First-principles data

Compound  Space group  System  Theory  Remark  Static permittivity
orthorhombic Al1 B2 Ga1 N4  #38  ε_[100] = -1%, uniaxial  DFT-PBEsol  -  10.3
orthorhombic Al2 Ga1 N3  #71  -  DFT-PBEsol  -  25.3
cubic perovskite rubidium zinc fluoride  -  -  DFT-PBEsol  -  8.5
CuP2  P21/c  +2.4% uniaxial strain along [010]  DFT-PBEsol  doubtful  18.0
tetragonal Al3 As2 Sb1  #119  -  DFT-PBEsol  doubtful  12.5
rhombohedral Br1 F1 Na2  #166  cell parameters taken from Na₂FCl  DFT-PBEsol  -  6.0
KYS2  R-3m  +3% biaxial strain in the (0001) plane  DFT-PBE  -  13.7
orthorhombic O4 Si1 Sn1  #65  under biaxial strain of +1% in the (001) plane  DFT-PBEsol  -  13.1